Calculated properties

formula, case, functional, remark, s-projected atomic spin population (PAW sphere) [electrons], p component of the local spin magnetization in the PAW sphere [electrons], d-orbital spin population in the atom's PAW sphere [electrons]
amorphous InGaZnO₄ (a-InGaZnO₄), "In atom (neighbours O at 2.01, 2.07, 2.12, 2.18 and 2.44 Å; nearest metal Zn at 3.00 Å; 4.78 Å from the defect) at an O vacancy (charge +1; the missing O was bonded to 2 In and 1 Zn; nearest metals In at 1.9 Å, In at 2.2 Å, Zn at 2.5 Å, Ga at 3.4 Å and Ga at 3.6 Å)", LAK on r2SCAN geometries, a learned potential made the glass; this form is never the stable one in HSE06, 0.001, 0.000, 0.000